| formula | space group | system | method | result |
|---|---|---|---|---|
| Sr2ScTaO6 | C2/c, monoclinic | (001) plane strained biaxially by +1% | PBE0 | calculated band-gap energy 5.8 eV |
| Ga3AsSb2 | Imm2, orthorhombic | - | PET-MAD-S 1.6+D3(BJ) (machine-learned potential) | cell volume per atom 26 Å³/atom |
| Ga6AlP2As5 | Cm, monoclinic | uniaxial ε_[100] = +1%, ε⊥ = 0 | GGA-PBE | strain energy 0.673 meV per atom; uniaxial stress (tension positive) 1.094 GPa |
| CuSn5O6 | P4mm, tetragonal | - | PBE+D3(BJ) | heat of formation -1.2 eV per atom |
| WMoTe4 | P-6m2, hexagonal | - | DFT-LDA | me* 0.46 m0 |
| ZrW2S6 | P-3m1, trigonal | - | r²SCAN | near-Fermi-level density of states (DOS, window half-width ≈ 0.2 eV) 0.297 states/eV per atom |
| BaSrZr2O6 | P4/mmm, tetragonal | - | HSE06@PBE | calculated band-gap energy 5.1 eV |
| Pb2NbRuO6 | P4/mmm, tetragonal | (001) plane strained biaxially by -1.5% | GGA-PBE | cell volume per atom 13 Å³/atom |
| CuGaTe2 | I4_1/amd, tetragonal | - | GGA-PBE | cell volume per atom 24 Å³/atom |
| FeSb | Cmcm, orthorhombic | -2.4% (001) biaxial strain, out-of-plane dimension fixed | DFT-LDA | near-Fermi-level density of states (DOS, window half-width ≈ 0.4 eV) 0.810 states/eV per atom; max. atomic spin moment ms 1.520 Bohr magnetons |
| PdSeO4 | C2/c, monoclinic | - | GGA-PBEsol | calculated band-gap energy 1.3 eV |
| Mo2RuCuAl8 | Pmm2, orthorhombic | (001) plane strained biaxially by +2% | r²SCAN | cell volume per atom 18 Å³/atom |